r2SCAN gives F on O's site in amorphous InGaZnO4 (cooled at 270 K/ps) (charge +1, as a fluoride ion, with F bonded to In at 2.08 Å, In at 2.21 Å) (remark: a learned potential made the glass) a highest harmonic wavenumber of the defect's atoms, with the host held of 414 cm-1 and a Bader charge of that F of -0.79 e.